According to LAK on r2SCAN geometries, titanium-doped Ga₂O₃ in the α (R-3c) phase (Ti on 6.25% of Ga sites, 2.6×10²¹ Ti atoms per cm³) (periodic array of neutral dopants, undoped r2SCAN lattice, site symmetry 1, no SOC) (remark: not checked against measurements; another form is close in energy, and other methods may prefer it) has an average position of the lowest minority-spin Ti d state in the conduction band above E_VBM of 5.62 eV, a bottom of the lowest Ti d level in the minority-spin channel of the conduction band, relative to the valence band maximum of 5.42 eV, a lowest minority-spin Ti d CB resonance, upper edge above Ev of 5.73 eV, an occupation of the lowest minority-spin Ti d level in the conduction band of 0.0 % and a Ti character of the lowest minority spin Ti d-derived conduction-band level of 83 %.